Simulation summary

compound & space group & theory & result \\
\hline
CaZn3O4 & No. 38 & r2SCAN shifted to the HSE06 gap & n(0) 1.93; electronic dielectric constant 3.74; refractive index at a wavelength of 589 nm 2.00; long-wavelength birefringence 0.037; refractive-index anisotropy at 589 nm 0.038; constringence 14 \\
Ca3Cu6Ga5 & No. 71 & r²SCAN & N(E_F) 0.37 per eV per atom \\
SrNi3Sn2 & No. 12 & r²SCAN & mean Bader charge on strontium atoms 1.38 e; mean Bader charge on nickel atoms -0.38 e; mean Bader charge on tin atoms -0.12 e \\
CrGe2F6 & No. 15 & r2SCAN+U+rVV10 & electron density-of-states effective mass 3.1 m_e; N_C (300 K) 1.4e+20 per cm³; ΔE to next CB (same spin) 0.76 eV; density-of-states mass m_d* for holes 30 m_e; N_v at room temperature 4.2e+21 per cm³; separation of the two highest valence bands in the VBM spin channel 0.79 eV \\
BaMgF6 & C2/m & r²SCAN & atomic volume 14.6 Å³/atom \\
PbPuV2O8 & No. 12 & r²SCAN & atomic volume 16.3 Å³/atom \\
Sr2PbTiO6 & P21/c & r²SCAN & 6s orbital population per Pb atom (occupied states) 0.9; barycentre of the filled part of the Pb 6s band referenced to the valence band edge E_v -6.94 eV; 6p orbital population per Pb atom (occupied states) 0.9; barycentre of the filled part of the Pb 6p band referenced to the valence band edge E_v -3.41 eV; 3d orbital population per Ti atom (occupied states) 2.0; barycentre of the filled part of the Ti 3d band referenced to the valence band edge E_v -2.68 eV \\
Fe3Ni4 & Immm & r²SCAN & intensity reflection coefficient at 450 nm 59 %; intensity reflection coefficient at 550 nm 63 %; intensity reflection coefficient at 633 nm 62 %; intensity reflection coefficient at 650 nm 62 % \\